Computed values

Al on Ga's site next to interstitial F in wurtzite GaN (P63mc) (charge 0, spin 1/2, about Cs symmetry, nucleus: Ga with 4 N at 1.88 to 1.95 Å, 1.88 Å from the atom with the most spin) was studied in PBEsol on HSE06 geometries (remark: this charge is never the stable one), where its ⁶⁹Ga nuclear quadrupole coupling eQV_zz/h equals 18.3 MHz and its net spin within the atom's Voronoi cell equals -0.001 electrons.